First-principles data

| Compound | Symmetry | System | Functional | Λ$_{median}$ of heat-carrying phonons [nm] | Median group speed of heat-conducting phonon modes [km/s] | Thermal-conductivity-weighted median phonon lifetime [ps] |
|---|---|---|---|---|---|---|
| CuMg2V2O8 | P21/c | at 300 K | r2SCAN meta-GGA | 39 | 3.6 | 9.9 |